Calculated properties

CrGa [Pm-3m], +0.8% uniaxial strain along [111]
functional: PBEsol+DMFT
largest long-lived d-shell local moment in the paramagnetic state: 2.903 μ_B
maximum instantaneous local moment of a d shell: 3.312 μ_B

Fe6Cu3PdNi2 [P4/mmm]
functional: PBEsol+DMFT
largest long-lived d-shell local moment in the paramagnetic state: 2.359 μ_B
maximum instantaneous local moment of a d shell: 2.643 μ_B

C15 ZrCo2
functional: PBEsol+DMFT
largest long-lived d-shell local moment in the paramagnetic state: 0.232 μ_B
maximum instantaneous local moment of a d shell: 1.478 μ_B
mass enhancement m*/m: 1.411

NiTe [I4/m]
functional: PBEsol+DMFT
largest long-lived d-shell local moment in the paramagnetic state: 0.091 μ_B
maximum instantaneous local moment of a d shell: 0.984 μ_B
mass enhancement m*/m: 1.322